- O vacancy with extra NH, near the a-SiO2/a-InGaZnO4 interface, at a depth of 1.3 Å in amorphous InGaZnO4 from interface 1: HISS (remark: one site in one model; a lower structure may be missing; not checked against measurements) binding energy (positive if bound) relative to a free NH radical (Fermi level at mid-gap of amorphous InGaZnO4) 1.97 eV
- an O vacancy with added NH near the interface of amorphous Al2O3 on amorphous InGaZnO4, 2.4 Å into the amorphous InGaZnO4 from interface 1: HISS (remark: one site in one model; not checked against measurements) binding energy (positive if bound) relative to a free NH radical (charge +1 before and after) 3.77 eV, binding energy (positive if bound) relative to a free NH radical (charge 0 before and after) 5.17 eV, binding energy (positive if bound) relative to a free NH radical (Fermi level at the CBM of amorphous InGaZnO4) 5.17 eV